## GeSi7C4 (No. 156)
rev-vdW-DF2 results
density of states N(E) averaged over approximately E_F ± 0.4 eV: 0.206 states/eV per atom

## GeBiSbTe4 (No. 160)
rev-vdW-DF2 results
density of states N(E) averaged over approximately E_F ± 0.2 eV: 0.174 states/eV per atom

## MnFeNi2 (No. 47)
GGA-PBE results
net spin moment: 1.87 μB/atom

## Sc5BN6 (No. 156)
GGA-PBEsol results
calculated lowest direct bandgap: 2.053 eV

## Cu3Ge (No. 187), +1.5% biaxial strain parallel to (0001)
GGA-PBEsol results
density of states N(E) averaged over approximately E_F ± 0.2 eV: 0.289 states/eV per atom
mean Fermi speed: 9.645 10⁵ m/s
average in-plane normal stress (+ tensile, − compressive): 2.812 GPa

## Al2PAs (No. 156), +2.4% biaxial strain parallel to (0001)
GGA-PBE results
perpendicular strain ε_⊥ along the (0001) normal: -1.051 %

## MgZnO2 (No. 156), pressurized to 2.5 GPa
PET-OMat-S (machine-learned potential) results
cell volume per atom: 12.1 Å³ per atom

## InGaP2 (No. 156)
revTPSS results
E_form: -0.22 eV atom⁻¹